Computed values

bare Si(100), with buckled dimers (p(2×2)), band of the N-C stretch of CH2 bonded to C and N (mixed with the N-C stretch of CH3 bonded to N; the higher in wavenumber of 2 such; 2 modes per cell) at the reacting site after the step Hf(NEtMe)4 → Hf(NEtMe)3* + NEtMe*, 1.2 nm² cell
functional: r2SCAN+rVV10
remark: the product may have lower forms
harmonic vibrational frequency of the band's lowest mode: 1171 cm-1
harmonic vibrational frequency of the band's highest mode: 1189 cm-1
band position in the harmonic approximation with the electric vector perpendicular to the surface: 1173 cm-1
harmonic wavenumber ν̃ probed by an in-plane electric field: 1189 cm-1